| crystal | space group | functional | remark | formation energy per atom [eV/atom] | observed |
|---|---|---|---|---|---|
| tetragonal NiCo4Fe5 | No. 123 | WC | doubtful: it includes the strain energy of another functional's geometry | -0.03 | - |
| A-type Y2O3 | No. 164 | DFT-PBEsol | - | -3.65 | Y2O3 (Ia-3): formation enthalpy = -1906 kJ/mol, or -3.951 eV/atom (298 K) |